Computed values

PBEsol predicts that ordered LiZnAs₀.₂₅P₀.₇₅ [P4̄3m, no. 215] has an electron effective mass of 0.29 m_e.
PBEsol predicts that ordered HfSi₀.₅Ge₀.₅O₄ [P1̄, no. 2] has an electron effective mass of 0.73 m_e.
LDA gives Cu₃In₂ScO₆ [C2/m, no. 12] an electron effective mass of 0.62 m_e.
rev-vdW-DF2 gives a 2D form of ordered InTe₀.₅Se₀.₅ [P6₃mc, no. 186] (1 layer) an electron effective mass of 0.17 m_e.